MeOH adsorbed on bare Ru(10-10), coverage 1.09 per nm², intact by vdW-DF2 => shortest O_ads–Ru_surf bond distance 2.33 Å